Calculated properties

Ca2Al4SnGe [Cmmm]
functional: r²SCAN+D3(BJ)
density of states within about 0.4 eV of the Fermi level: 0.404 states/eV per atom

cubic SiTe2 [Pa-3]
functional: BEEF-vdW
formation energy: 0.27 eV/atom

hexagonal AgNiIn2 [P-6m2]
functional: PBEsol
elastic constant C33: 168.6 GPa
elastic constant C44: 33.17 GPa
highest zone-centre vibration of the computed cell: 220.8 cm⁻¹
Poisson's ratio (Hill average): 0.400
longitudinal speed of sound in a polycrystal: 3.562 km/s
transverse speed of sound in a polycrystal: 1.454 km/s

monoclinic BaCaSTe [P21/m]
functional: r2SCAN
mean distance from S to its 6 nearest neighbours: 3.095 Å

MoWN2 [P-6m2], 1 + 1 superlattice
functional: PBEsol
density of states within about 0.4 eV of the Fermi level: 0.534 states/eV per atom

monoclinic Ti4InPb [C2/m], 2/2 SL
functional: PET-OMat-S (machine-learned potential)
formation energy: -0.09 eV/atom

tetragonal CaAg2Ge2 [I4/mmm]
functional: PBEsol
formation energy: -0.35 eV/atom

orthorhombic MoWFe6 [Amm2], 1/1 SL
functional: r2SCAN
remark: doubtful
formation energy: 0.15 eV/atom

Nb4FeCu [P4/mbm], 2 + 2 superlattice
functional: r2SCAN
formation energy: 0.09 eV/atom

orthorhombic AgAuGa2S4 [P2221], 2/2 SL
functional: PBEsol
volume: 21.2 Å³/atom

orthorhombic Ta4ReWMnCr [Pmm2], 3/3 SL
functional: HSE06
volume: 15.5 Å³/atom

monoclinic VPdIr2Pt2 [Cm], 2/2 SL
functional: OFR2
remark: doubtful: it includes the strain energy of another functional's geometry
formation energy: -0.22 eV/atom

cubic Fe6SiGe [Pm-3], 1/1 SL
functional: PET-OMat-S (machine-learned potential)
formation energy: -0.18 eV/atom

trigonal Sc4InGaS2 [P-3m1], 2/2 SL
functional: r2SCAN
volume: 20.2 Å³/atom

hexagonal GdCuSi [P63/mmc]
functional: SOGGA
net magnetic moment: 2.36 μB/atom
measured: GdCuSi (AlB2 type, P6/mmm): saturation moment per atom 2.3 μB

SrCaAgMg [P-1], 2 + 2 superlattice
functional: vdW-DF-cx
formation energy: -0.16 eV/atom